Computed values

Hf₂ZrSe₄Te₂ in P3̄m1, +1.5% biaxial strain parallel to (0001) by SCAN+rVV10 -> volume per atom 27.7 A^3/atom
Ca₂TiO₃F₂ in P4/nmm, using the Sr₂TiO₃F₂ cell parameters by r2SCAN -> electron effective mass 0.94 m0
RuIrCu₂Al₂ in Fmm2 by optB88-vdW -> theoretical VBM–CBM gap 0.00 eV
C₄₆H₂₆Br₆N₈O₁₂ in P1̄, 1 GPa by vdW-DF2 (remark: doubtful) -> electron effective mass 5.57 m0
MnCo₄Pt in P2/m, +1.5% [100] uniaxial strain by PBEsol -> lattice constant a 4.445 angstrom, b lattice parameter 2.564 angstrom, cell parameter along the c axis 6.177 angstrom, calculated density 11.46 g/cm3, average nearest-neighbor distance ⟨dNN⟩ 2.455 angstrom, minimum distance from Co to its nearest neighbors 2.395 angstrom
C₂H₆N₁₀O₂ in P1̄, 4 GPa by r²SCAN+D3(BJ) -> theoretical VBM–CBM gap 3.29 eV
LaYO3 in R-3, +1.5% biaxial strain in the (11-20) plane, other dimensions held by PET-MAD-S 1.6 (machine-learned potential) -> ΔE vs. the undeformed cell 5.682 meV per atom, average in-plane normal stress (+ tensile, − compressive) 3.656 GPa
Hf₂Co₃Ni₄ in C2/m, -1.6% biaxial strain parallel to (010) by SevenNet-l3i5 (machine-learned potential) -> volume per atom 12.6 A^3/atom
CoPt₂Pd in P4/mmm by EAM (force field) (remark: without LO-TO splitting) -> highest-frequency Γ mode without LO–TO splitting 242 cm⁻¹
Sr₂ZrTaO₆ in Fm3̄m by SevenNet-l3i5 (machine-learned potential) -> lowest Γ-point phonon frequency excluding acoustic modes (imaginary reported as negative) -135.9 cm⁻¹
BaMg6Ag4 in P-6m2, +4.5% shear strain between [11-20] and [0001] by vdW-DF-cx -> DOS within ~0.4 eV of EF 0.530 states/eV per atom, ΔE vs. the undeformed cell 2.416 meV per atom, shear component of the stress tensor 0.870 GPa
MnPt7 in I4/mmm by PET-OMat-S (machine-learned potential) (remark: without LO-TO splitting) -> highest-frequency Γ mode without LO–TO splitting 198 cm⁻¹
Nb3Ni2 in P63/mmc, on the lattice of Nb3Pt2 by r2SCAN -> bulk modulus 81 GPa
WNb₃S₇Te in Pm, 4.5 GPa by GFN1-xTB (tight binding) -> DOS within ~0.4 eV of EF 0.780 states/eV per atom
Fe5Ru4Si3 in Imm2 by SevenNet-0 (machine-learned potential) -> ΔHf -0.39 eV per atom
SrPd3Au2 in P6/mmm by r2SCAN -> ΔHf -0.52 eV per atom
indium monoxide (InO) in Immm by HSE06 -> bulk modulus 99 GPa
TiNi₂Ga in P4/mmm by PET-OMat-S (machine-learned potential) -> isotropic shear modulus μ (Hill approximation) 36.94 GPa, Hill Young's modulus EH 102.4 GPa, elastic stiffness c11 169.1 GPa, elastic stiffness c12 148.3 GPa, elastic stiffness c13 131.5 GPa, elastic stiffness c33 192.1 GPa
CoRh₃As₄S₄ in R3 by rSCAN -> electron effective mass 0.55 m0
CaGeTe₂ in Imma by HSE06 -> volume per atom 29.8 A^3/atom
Cu3SbSe4 in I-42m by PBEsol -> DOS within ~0.2 eV of EF 0.326 states/eV per atom
BaBF₅ in Pmn2₁, +1.5% biaxial strain parallel to (001) by PET-OMat-S+D3(BJ) (machine-learned potential) -> ΔE vs. the undeformed cell 1.601 meV per atom, average in-plane normal stress (+ tensile, − compressive) 1.191 GPa
calcium orthostannate (Ca₂SnO₄) in I4/mmm, 16 GPa by r2SCAN -> isotropic shear modulus μ (Hill approximation) 91.21 GPa, Hill Young's modulus EH 238.2 GPa, elastic stiffness c12 86.58 GPa, elastic stiffness c13 129.3 GPa, elastic stiffness c33 374.7 GPa
Li2CdSiS4 in I-42m by PET-MAD-S 1.6 (machine-learned potential) -> isotropic shear modulus μ (Hill approximation) 20.09 GPa, Hill Young's modulus EH 52.53 GPa, elastic stiffness c11 69.65 GPa, elastic stiffness c12 45.47 GPa, elastic stiffness c13 33.89 GPa, elastic stiffness c33 52.80 GPa
Lu₂TiNbO₇ in Cmcm by PBEsol -> maximum site-projected spin moment 0.912 Bohr magnetons
MgVI4 in P2/m by r²SCAN+D3(BJ)+SOC -> total magnetic moment per atom 0.50 μ_B/atom
6H-barium ruthenate by r2SCAN -> ΔHf -2.05 eV per atom
Hf6PtAl2 in P-62m, -0.8% uniaxial strain along [1-100] by r2SCAN -> strain averaged over the two transverse directions 0.239 %
FrRbK₂Cl₄ in P2/m by r2SCAN -> ΔHf -2.18 eV per atom
TiHfCr in Imma by HSE06 -> volume per atom 16.6 A^3/atom
Ca₃CdZn₂N₂As₂ in Pm by PBEsol -> median optical transition energy 3.311 eV
Zr₄PtCu in I422, +1% biaxial strain parallel to (100) by r2SCAN -> cell parameter along the c axis 5.337 angstrom, calculated density 8.714 g/cm3, average nearest-neighbor distance ⟨dNN⟩ 2.774 angstrom, minimum distance from Cu to its nearest neighbors 2.669 angstrom, largest Cu–ligand distance in the first coordination shell 2.858 angstrom, ε⊥ (normal to the (100) plane) -1.243 %